Computed values

## Sr₃Mg₂Cu₂As₄ in P-3m1, H interstitial, optimal growth conditions for forming the defect
r2SCAN with HSE06 band edges results
formation energy with Fermi level in mid gap: 0.72 eV